First-principles data

With SevenNet-0 (machine-learned potential), we obtain for ZnNbF6 (space group P312) (remark: without LO-TO splitting) a highest-frequency Γ mode without LO–TO splitting of 514 cm-1. Calculations on Sc2PtSn (space group P4/mmm) with PET-OMAD-S (machine-learned potential) (remark: without LO-TO splitting) yield a highest-frequency Γ mode without LO–TO splitting of 237 cm-1. Calculations on LaBiO4 (space group C2/c, #15) with MACE-MPA-0 (machine-learned potential) (remark: without LO-TO splitting) yield a highest-frequency Γ mode without LO–TO splitting of 568 cm-1. With GGA-PBEsol, we obtain for Ta2NiGe (space group P21/m, #11) (remark: without LO-TO splitting) a highest-frequency Γ mode without LO–TO splitting of 316 cm-1. With PET-MAD-S 1.6+D3(BJ) (machine-learned potential), we obtain for Cu2HfS3 (space group C2/m, #12) (remark: without LO-TO splitting) a highest-frequency Γ mode without LO–TO splitting of 370 cm-1. With EAM (force field), we obtain for ZrPd4Al3 (space group R-3m, #166) (remark: doubtful: it relaxed to a cell whose proportions differ from the given one's by over 8%; without LO-TO splitting) a highest-frequency Γ mode without LO–TO splitting of 228 cm-1. Calculations on CoPtGe4 (space group R-3m) with PET-OMat-S (machine-learned potential) (remark: without LO-TO splitting) yield a highest-frequency Γ mode without LO–TO splitting of 228 cm-1. With EAM (force field), we obtain for TiCu3 (space group P63/mmc, #194) (remark: without LO-TO splitting) a highest-frequency Γ mode without LO–TO splitting of 290 cm-1. Calculations on SrIr2In2 (space group I4/mmm) with GGA-PBEsol (remark: without LO-TO splitting) yield a highest-frequency Γ mode without LO–TO splitting of 212 cm-1. With GGA-PBEsol, we obtain for BeCd2ZnS4 (space group R3m, #160) (remark: without LO-TO splitting) a highest-frequency Γ mode without LO–TO splitting of 602 cm-1. With MACE-MPA-0 (machine-learned potential), we obtain for VCu2 (space group P6/mmm, #191) (remark: without LO-TO splitting) a highest-frequency Γ mode without LO–TO splitting of 249 cm-1. Calculations on Ti3Mo3Al2 (space group R32, #155) with SevenNet-0 (machine-learned potential) (remark: without LO-TO splitting) yield a highest-frequency Γ mode without LO–TO splitting of 272 cm-1.